First-principles data

[r2SCAN+rVV10] pristine TiN(100), bis(ethylbenzene)molybdenum adsorbed on a full inhibitor layer of butanethiol (bound by BuSH → C4H9S* + ½ H2; 5.6 per nm²), 1.78 nm² surface unit cell (remark: not checked against measurements; a structure isn't fully relaxed; its electronic state is in doubt; the reference layer relaxed to a lower form): molecular adsorption energy (negative if bound) = -0.59 eV
[rev-vdW-DF2//r2SCAN+rVV10] bare Cu(111), tetrakis(dimethylamido)hafnium adsorbed on a full inhibitor layer of iodoethane (bound by EtI → C2H5* + I*; 2.7 per nm²), less one molecule per cell,, 1.48 nm² cell (remark: not checked against measurements): molecular adsorption energy (negative if bound) = -0.91 eV
[r2SCAN+rVV10] clean W(110) surface, tricarbonyl(trimethylenemethane)ruthenium adsorbed on a full inhibitor layer of (dimethylamino)trimethylsilane (bound by SiMe3(NMe2) → SiC5H14N* + ½ H2; 2.0 per nm²), less one molecule per cell,, 1.48 nm² surface unit cell (remark: not checked against measurements): molecular adsorption energy (negative if bound) = -5.18 eV
[optB88-vdW//r2SCAN+rVV10] native oxide of molybdenum, modeled as amorphous MoO3 with 4.1 OH per nm², H2O adsorbed on a full inhibitor layer of aniline (bound by aniline + OH* → C6H6N* + H2O; 2.7 per nm²), 1.46 nm² surface unit cell (remark: r2SCAN+rVV10 missed its lab check on layers' densities and losses; one patch of a glass that a learned potential made): molecular adsorption energy (negative if bound) = -0.53 eV
[optB88-vdW//r2SCAN+rVV10] bare Ru(0001), RuO4 adsorbed on a full inhibitor layer of acetic acid (bound by AcOH → C2H3O2* + ½ H2; 7.6 per nm²), 1.57 nm² cell (remark: not checked against measurements; the adsorbed precursor is ionized, so this holds only at about one per cell): molecular adsorption energy (negative if bound) = -1.17 eV
[rev-vdW-DF2//r2SCAN+rVV10] a-Si3N4 with an areal density of 4.3 per nm² for NH2 and 4.3 per nm² for NH, GeH4 adsorbed, 1.16 nm² surface unit cell (remark: not checked against measurements; one patch of a glass that a learned potential made; the slab has a lower form): molecular adsorption energy (negative if bound) = -0.30 eV
[r2SCAN+rVV10] bare C54-TiSi2(001), acetic acid adsorbed, 1.57 nm² cell (remark: not checked against measurements; includes a rearrangement of the surface; the slab has a lower form): molecular adsorption energy (negative if bound) = -2.24 eV
[HSE06-D3(BJ)//r2SCAN+rVV10] amorphous Al2O3 film surface with an areal OH density of 7.2/nm², MoO2Cl2 adsorbed on a full inhibitor layer of chlorotrimethylsilane (bound by SiMe3Cl + H* → SiC3H9* + HCl; 2.7 per nm²), less one molecule per cell,, 1.11 nm² surface unit cell (remark: not checked against measurements; one patch of a glass that a learned potential made; the slab has a lower form): molecular adsorption energy (negative if bound) = -1.21 eV